Calculated properties

formula & symmetry & system & method & remark & result \\
\hline
amorphous Si3N4 with 4.3 NH2 and 4.3 NH per nm² & - & reaction NH2* + phenol → OPh* + NH3, 1.16 nm² cell & HSE06-D3(BJ)//r2SCAN+rVV10 & not checked against measurements; its edge-sharing tetrahedra may be unusually reactive; one patch of a glass that a learned potential made; the slab has a lower form & reaction energy (from the separated reactants to the adsorbed products) -1.30 eV; reaction energy (from the separated reactants to the separated products) -0.76 eV; desorption energy of the gaseous product 0.54 eV \\
a Si dangling bond (backed by two Si and one O) with added Cl near the interface of Al2O3 on Si(001) & - & 0.6 Å into the Si from interface 2, the lower (001) face of Si against Al2O3 & r²SCAN & one site in one model; shallow levels aren't counted; a lower structure may be missing & stable charge across the gap of Si 0.00 e \\
wurtzite gallium(III) nitride & P6$_3$mc & point defect Ti$_\text{Ga}$, charge +1, atom: Ga with 4 N at 1.94 to 1.99 Å, 3.2 Å from the defect & r²SCAN & - & Bader charge of Ga (ground state) 1.62 e; change in the Bader charge of Ga (from the perfect crystal) 0.01 e \\
cyclopentadienyl on Al$_3$Sc(111) with mixed Al–Sc termination & - & 1.16 nm² surface supercell & optB88-vdW//rev-vdW-DF2 & not checked against measurements; at best metastable in rev-vdW-DF2; a forced packing, past saturation & mean formation energy per adsorbate (4.3 per nm², against CH4(g) and H2(g)) 5.35 eV \\
wurtzite aluminium nitride & - & point defect Fe$_\text{Al}$, lowest-energy configuration for each charge state & HSE & not checked against measurements & transition level above the valence band top at a hydrostatic volume change of -1.5% (+1/0) 0.453 eV; transition level above the valence band top at a hydrostatic volume change of +1.5% (+1/0) 0.399 eV; transition level above the valence band top at -2% biaxial strain in the (001) plane (+1/0) 0.507 eV; transition level above the valence band top at +2% biaxial strain in the (001) plane (+1/0) 0.334 eV; transition level above the valence band top at -1% strain under uniaxial stress along [100] (+1/0) 0.445 eV; transition level above the valence band top at +1% strain under uniaxial stress along [100] (+1/0) 0.408 eV \\
pristine Cu(100) & - & ordered monolayer of the phosphonic acid C4H11O3P (R-PO(OH)2 → RPO3H* + ½ H2, R = butyl), 3.94 × 10¹⁴ molecules/cm², 1 per cell & rev-vdW-DF2 & this kind of calculation missed its lab check & monolayer thickness (from the uncoated surface's top atom to the molecules', not counting H) 6.7 Å \\
slab model of the orthorhombic Pca21 Hf$_{0.5}$Zr$_{0.5}$O$_2$ (100) surface (free-standing, 6 cation layers) & - & alternating hafnium and zirconium planes, polar along c, strained +3% in both in-plane directions, both faces bare & r2SCAN+rVV10 & not checked against measurements & in-plane stress along the cell's 5.19 Å edge (of the equally strained bulk crystal, positive if tensile) 13.10 GPa; in-plane stress perpendicular to the cell's 5.19 Å edge (of the equally strained bulk crystal, positive if tensile) 13.47 GPa; in-plane shear stress magnitude along the cell's 5.19 Å edge (of the equally strained bulk crystal) 0.01 GPa \\
wurtzite ZnS with 25% Cd on the cation sublattice & - & stress-free, Zn$_{36}$Cd$_{12}$S$_{48}$ SQS supercell, one configuration & HSE & not checked against measurements & lattice constant a 3.916 Å; lattice constant c 6.398 Å \\
hydrogenated amorphous silicon carbonitride (SiCN:H) with 39% H (modelled as Si36N22C28H54) & - & reaction Si-H + H2 → Si-H + H2 of one molecule with one Si-H bond, at one 1.49 Å bond picked as typical, with the attacked Si bonded to 1 H, 1 N and 2 C, and the leaving H to 1 Si & r2SCAN+rVV10 & the glass is a bond-switching model & zero-point correction to the energy of the molecule beside the bond before it reacts (relative to the free gas and the empty glass) 0.10 eV \\
ZnO (P63mc) with Sb on 2.78% of the Zn sites (1.2×10²¹ cm⁻³) & - & periodic array of neutral dopants, at the undoped r2SCAN lattice, site symmetry 3m, no spin-orbit coupling & TASK on r2SCAN geometries & the same calculation in HSE06 missed its lab check; another form is close in energy, and other methods may prefer it & rise of the absorption edge (undoped host with as many electrons in rigid bands) 1.281 eV; optical effective mass (undoped host with as many electrons in rigid bands) 0.460 m_e; unscreened plasma energy (undoped host with as many electrons in rigid bands) 1.88 eV \\
fluorosilicate glass (SiOF) with 7 atomic percent fluorine (model composition Si$_{36}$F$_8$O$_{68}$) & - & reaction Si-F + HCl → Si-Cl + HF of one molecule with one Si-F bond, local geometry of one 1.58 Å bond selected for an energetically low transition state: target Si 1.58 Å from its F and 1.60, 1.61 and 1.61 Å from its three O, outgoing F linked to 1 Si & rev-vdW-DF2 on r2SCAN+rVV10 geometries & the same calculation in r2SCAN+rVV10 missed its lab check on reaction energies; the glass is a bond-switching model & reaction energy (from the free gas and the empty glass, with the by-product removed to the gas, negative if favourable) 0.48 eV \\
gaseous NiCpH⁻ & - & anion of: (cyclopentadienyl)hydridonickel & ωB97M-V//ωB97X-D3(BJ) & - & ground-state spin multiplicity 2 \\